| Formula | Symmetry | System | Functional | Remark | top zone-centre optical mode [cm⁻¹] |
|---|---|---|---|---|---|
| Cu2AuIn | P4/mmm, #123 | - | PET-OMat-S (machine-learned potential) | without LO-TO splitting | 178 |
| L21 TaCo2Al | - | biaxially strained by -1.5% in the (001) plane | r²SCAN | without LO-TO splitting | 340 |
| Sc2O2Se | P-3m1, #164 | - | r²SCAN | without LO-TO splitting | 511 |
| Y2AgAuTe | P-6m2, #187 | - | HSE | without LO-TO splitting | 193 |
| WPt2 | Immm, #71 | -2.25% [100] uniaxial strain, lateral dimensions fixed | GGA-PBEsol | without LO-TO splitting | 193 |
| GeSbSe3 | R3m | - | rVV10 | without LO-TO splitting | 211 |
| Fr2NaGaCl5F | I4mm, #107 | +3.6% shear, axes [110] and [001] | GGA-PBEsol | without LO-TO splitting | 439 |
| AgLiHgSiS4 | I-4 | on the lattice of AgLiHgSiSe4 | Hartree-Fock+SOC | without LO-TO splitting | 488 |
| TiPdNiGa | F-43m, #216 | - | r²SCAN | without LO-TO splitting | 229 |
| ScYO2 | R-3m, #166 | - | GGA-PBEsol | without LO-TO splitting | 611 |
| Hg3SSe2 | I-4m2, #119 | - | GGA-PBEsol | without LO-TO splitting | 229 |
| ScI3 | R-3, #148 | biaxially strained by +1.5% in the (0001) plane | r²SCAN+D3(BJ) | without LO-TO splitting | 250 |
| ZrSiNbN3 | P3m1, #156 | - | GGA-PBEsol | without LO-TO splitting | 705 |
| IrSnTe | P21/c, #14 | biaxially strained by -1.5% in the (001) plane | GGA-PBEsol | without LO-TO splitting | 233 |
| Al4N2PAs | Pm | - | HSE | without LO-TO splitting | 668 |
| Hg2SnSiAs4 | I-4, #82 | biaxially strained by +2% in the (001) plane | SG4 | without LO-TO splitting | 359 |
| ZrSnPtS6 | P3m1, #156 | +0.75% shear, axes [11-20] and [1-100] | rVV10 | without LO-TO splitting | 339 |
| cubic CaSnO3 | - | - | optB88-vdW | doubtful: the result may have an error that comes from the set-up or the analysis; without LO-TO splitting | 698 |
| Rb2NaAsF6 | Fm-3m, #225 | - | N12 | without LO-TO splitting | 486 |
| Mg2SrBr6 | P-62m, #189 | - | r²SCAN | without LO-TO splitting | 241 |
| Ba2CaTe3 | P-3m1, #164 | - | PET-OMAD-S (machine-learned potential) | without LO-TO splitting | 186 |
| L12 NbIr3 | - | - | PET-OMAD-S (machine-learned potential) | without LO-TO splitting | 164 |
| NbMnRuIr | F-43m, #216 | - | PET-OMat-S (machine-learned potential) | without LO-TO splitting | 214 |
| ZrMo2O8 | C2/m, #12 | +3.38% shear, axes [100] and [010] | r²SCAN+D3(BJ) | without LO-TO splitting | 998 |
| GaAl3N2P2 | P3m1, #156 | biaxially strained by +4.5% in the (0001) plane | MACE-MPA-0 (machine-learned potential) | without LO-TO splitting | 650 |
| C40 NbSi2 | P6422, #181 | - | HSE | without LO-TO splitting | 409 |
| YbCo2 | Fd-3m, #227 | biaxially strained by +1% in the (001) plane | GGA-PBEsol | without LO-TO splitting | 270 |
| Al3NP2 | P3m1, #156 | external pressure of 20 GPa | r²SCAN | without LO-TO splitting | 784 |
| Cd2HgZnTe4 | P3m1, #156 | +2.25% shear, axes [0001] and [11-20] | GGA-PBEsol | without LO-TO splitting | 178 |
| InB3Sb2As2 | Amm2, #38 | - | GGA-PBEsol | without LO-TO splitting | 593 |
| Ti6PdPt | Pm-3, #200 | biaxially strained by +2.25% in the (110) plane | GGA-PBEsol | without LO-TO splitting | 299 |
| RbHS | P21/m, #11 | biaxially strained by -0.75% in the (010) plane | r²SCAN | without LO-TO splitting | 2658 |